DFT results

## 3C-SiC (F-43m, cubic), O dopant on a C site paired with a vacant Si site, 3C polytype, charge 0, spin 1, about C3v symmetry, nucleus: C with 4 Si at 1.88 to 1.91 Å, 2.98 Å from the atom with the most spin, mean of 6 alike
DD-PBE0 on HSE06 geometries results
isotropic ¹³C hyperfine coupling a: 6.35 MHz
axial ¹³C hyperfine coupling b (A∥ = a + 2b): 1.75 MHz
net spin on the atom (in its Voronoi cell): 0.031 electrons